{"formula": "InS (indium monosulfide)", "sg": "Pbca, No. 61", "case": "temperature: 600, bands: hse06, carriers: holes, doping: 19", "xc": "AMSET without the carriers' screening of phonons (r2SCAN's bands fitted to HSE06's, with spin-orbit coupling)", "Seebeck coefficient with 10¹⁹ holes per cm³ at 600 K by AMSET [μV/K]": 415, "peak power factor with holes at 600 K by AMSET [μW/(cm K²)]": 3.6, "peak power factor with holes at 600 K by AMSET along the best axis [μW/(cm K²)]": 4.1, "ratio of the best axis's peak power factor with holes at 600 K by AMSET to the worst axis's at that doping": 1.7, "peak figure of merit with holes at 600 K for an assumed lattice": 0.19}
{"formula": "Ba₂CaBi₂", "sg": "Pnma, No. 62", "xc": "r2SCAN+rVV10", "volume [Å³ per atom]": 42.8}
{"formula": "LiCuSc₂O₂Se₂", "sg": "P4̄m2, No. 115", "case": "temperature: 600, bands: hse06, doping: 21", "xc": "Boltzmann transport with scattering in proportion to the density of states (r2SCAN's bands fitted to HSE06's, without spin-orbit coupling)", "Seebeck coefficient with 10²¹ electrons per cm³ at 600 K, with scattering in proportion to the density of states [μV/K]": -119, "Seebeck coefficient with 10²¹ holes per cm³ at 600 K, with scattering in proportion to the density of states [μV/K]": 141}
{"formula": "Cs₃YBi₂", "sg": "Ibam, No. 72", "xc": "HSE06", "calculated band gap [eV]": 0.86}
{"formula": "In₂GaS₄", "sg": "Fd3̄m, No. 227", "xc": "r2SCAN", "bulk modulus [GPa]": 69}
{"formula": "Pb₄La₄Ti₇O₂₄", "sg": "P3, No. 143", "case": "gap: own, wavelength: 775, thickness: 500", "xc": "r2SCAN with independent particles and r2SCANh's gap, where absorption reaches 1 per μm", "photon energy at which absorption reaches 1 per μm [eV]": 3.49}
{"formula": "La₄ThPo₅", "sg": "I4/m, No. 87", "xc": "r2SCAN", "net magnetic moment [μB per atom]": 0.00}
{"formula": "CsCuGeTe3", "sg": "C2221", "xc": "r2SCAN+rVV10", "net magnetic moment [μB per atom]": 0.00}
{"formula": "Zn₃SnGeTe₅", "sg": "R3m, No. 160", "xc": "r2SCAN+rVV10", "formation energy [eV per atom]": -0.35}
{"formula": "NaCuGa2Te4", "sg": "I-42m", "xc": "r2SCAN", "net magnetic moment [μB per atom]": 0.00}
{"formula": "LaMg7Al5", "sg": "Imm2", "xc": "r2SCAN, from the optical spectrum", "plasma energy of the free electrons [eV]": 4.82}
{"formula": "LiMgTa₂HO₄", "sg": "P6̄c2, No. 188", "xc": "HSE06", "calculated least direct gap [eV]": 2.74}
{"formula": "Na₄(CN)₂(CN₂)", "sg": "I4̄2d, No. 122", "xc": "r2SCAN", "volume [Å³ per atom]": 15.0}
{"formula": "Sr₄CdSi₇", "sg": "C2, No. 5", "xc": "linear response in r2SCAN", "electron-phonon coupling λ": 0.44}
{"formula": "La₂Ni₂O₇", "sg": "Fd3̄m, No. 227", "xc": "r2SCAN+U", "largest atomic moment [μB]": 0.63, "magnetisation [T]": 0.00, "size of the spin polarisation at Fermi level [%]": 100, "lead of parallel spins over the best other order [meV per magnetic atom]": 12.3}
{"formula": "Ba₂OSe", "sg": "Pmmn, No. 59", "case": "gap: HSE06", "xc": "r2SCAN+rVV10 with the gap of HSE06, with independent particles", "thickness for an optical density of 3 at 193 nm [nm]": 82, "film's refractive index n at 193 nm": 2.21, "film's extinction coefficient k at 193 nm": 1.27}